With r²SCAN+rVV10, we obtain for the (11-20) face of hexagonal Sc6CoTe2 in P-62m a γ_surf of 1.09 J m⁻².